Calculated properties

compound; space group; theory; real relative permittivity (n² − k²) at 633 nm; Im(ε) at 633 nm
Pd5Sr6; Immm; r²SCAN; -6.2; 13
B33 NiZr; Cmcm; r²SCAN; 0.18; 21
Al8Ru; I4/mmm; r²SCAN; -16; 31
Ag3As; Pm-3m; r²SCAN; -4.5; 15
EuN3Np; Imma; r²SCAN; 13; 6.0
Sc5Sn3S; P63/mcm; r²SCAN; 4.9; 20
BiCaIn6; Cmmm; r²SCAN; -29; 21
B4Mo3Nb3; Amm2; r²SCAN; 7.3; 25
Ag2Ga3Y3; Cmcm; r²SCAN; -3.3; 13
As2SbSn6Te3; C2/m; r2SCAN+rVV10; -21; 35
Ba3Al2Sn4; C2/m; r²SCAN; 11; 19
InMg3Pt2; Cmmm; r²SCAN; -10; 13
PPdRh; P4/nmm; r²SCAN; 4.9; 21
As3Ca2O2Sc4; I4/mmm; r²SCAN; 3.2; 3.7
AgPd2Pt5; Pbam; r²SCAN; -21; 21
IrNiScTi; F-43m; r²SCAN; -0.07; 14
La4GaSnO; Cmcm; r²SCAN; 0.55; 16
Cu4HfMn; F-43m; r²SCAN; -5.0; 24
MgZn3Ga; P21/m; r²SCAN; -18; 37
CuHfPtRu; Pmmm; r²SCAN; 15; 28
cubic SrRuO3; Pm-3m; r²SCAN; 2.3; 0.76
Ag8GaIn4; Pmm2; r²SCAN; -22; 13
As3La2LiRh4; P-4m2; r²SCAN; 6.9; 16
PdSn4; P4/nbm; r²SCAN; -22; 26